At the DFT-r2SCAN level, Rb$_2$Sr(SeO$_4$)$_2$ in R$\bar{3}$m shows a formation energy of -1.70 eV per atom. At the DFT-r2SCAN level, hardystonite (Ca$_2$ZnSi$_2$O$_7$) shows a highest mode slope of 7.1 cm-1/GPa, a highest mode Gruneisen parameter of 0.69, a least Gruneisen parameter of modes from 50 cm-1 of 0.28 and a bulk modulus of 100 GPa. At the HSE06+SOC level, electrons in CaB$_2$S$_4$ in Cccm shows a Seebeck coefficient at 600 K (doping 1e+18 per cm³) of -515 μV/K, a Seebeck coefficient at 600 K (doping 1e+19 per cm³) of -319 μV/K and a Seebeck coefficient at 600 K (doping 1e+20 per cm³) of -140 μV/K. At the DFT-r2SCAN level, half-Heusler lithium zinc nitride (at 300 K) shows a frequency below which heat is carried in 100 nm grains (50%) of 134 cm-1 and a frequency below which heat is carried in 100 nm grains (90%) of 214 cm-1. According to DFT-r2SCAN, strontium fluorapatite (Sr$_5$(PO$_4$)$_3$F) has a rms displacement at 298 K (Sr, c) of 0.080 Å, a rms displacement at 298 K (Sr, perpendicular to c) of 0.091 Å, a rms displacement at 298 K (P, c) of 0.072 Å, a rms displacement at 298 K (P, perpendicular to c) of 0.073 Å, a rms displacement at 298 K (O, c) of 0.103 Å and a rms displacement at 298 K (O, perpendicular to c) of 0.108 Å. According to DFT-r2SCAN, Nb$_8$In in I4/mmm has a resistivity at 300 K (a) of 91 μΩ cm and a resistivity at 300 K (c) of 27 μΩ cm. According to DFT-r2SCAN, Ta$_6$Co$_{16}$Si$_7$ G phase has a vibrational free energy (50 K) of 46 meV/atom, a vibrational free energy (100 K) of 44 meV/atom, a vibrational free energy (200 K) of 32 meV/atom, a vibrational free energy (298 K) of 10 meV/atom, a vibrational free energy (600 K) of -96 meV/atom and a vibrational free energy (1000 K) of -295 meV/atom. According to r2SCAN+rVV10, ZrSnSeS$_3$ in Pmn2$_1$ (at 300 K) has a frequency below which heat is carried (50%) of 39 cm-1 and a frequency below which heat is carried (90%) of 95 cm-1. At the DFT-r2SCAN level, LiLuW$_2$O$_8$ in P2/c shows a rms displacement at 298 K (Li, a) of 0.118 Å, a rms displacement at 298 K (Li, b) of 0.179 Å, a rms displacement at 298 K (Li, c) of 0.128 Å, a rms displacement at 298 K (Lu, a) of 0.092 Å, a rms displacement at 298 K (Lu, b) of 0.086 Å and a rms displacement at 298 K (Lu, c) of 0.080 Å. According to r2SCAN+SOC, electrons in T-yttrium tantalate in I4$_1$/a has a Seebeck coefficient at 600 K (doping 1e+18 per cm³) of -784 μV/K, a Seebeck coefficient at 600 K (doping 1e+19 per cm³) of -585 μV/K, a Seebeck coefficient at 600 K (doping 1e+20 per cm³) of -387 μV/K and a Seebeck coefficient at 600 K (doping 1e+21 per cm³) of -188 μV/K. According to DFT-r2SCAN, defect chalcopyrite manganese gallium selenide (at 600 K) has a lattice thermal conductivity (a) of 2.7 W/(m K), a lattice thermal conductivity (b) of 2.7 W/(m K) and a lattice thermal conductivity (c) of 3.7 W/(m K). At the DFT-r2SCAN level, lanthanum oxyhydride in P4/nmm shows a nearest neighbours (La–O) of 2.41 Å and a nearest neighbours (La–H) of 2.50 Å. According to DFT-r2SCAN, ScHf$_4$N$_5$ in I4/m has a mean on site force constant (Sc) of 203 N/m, a mean on site force constant (Hf) of 234 N/m and a mean on site force constant (N) of 207 N/m. According to DFT-r2SCAN, Ag$_2$HgSiSe$_2$S$_2$ in C2 (remark: signs depend on the cell's orientation) has a piezoelectric strain coefficient (d34) of 22.3 pC/N and a piezoelectric strain coefficient (d36) of -27.4 pC/N. At the DFT-r2SCAN level, polonium dioxide in Fm$\bar{3}$m (remark: without LO-TO splitting) shows a highest zone-center phonon frequency of 465 cm⁻¹. At the r2SCAN+rVV10 level, BaDyCuTe$_3$ in Cmcm shows a rms displacement along one axis at 0 K (Ba) of 0.043 Å, a rms displacement along one axis at 0 K (Dy) of 0.037 Å, a rms displacement along one axis at 0 K (Cu) of 0.056 Å and a rms displacement along one axis at 0 K (Te) of 0.039 Å.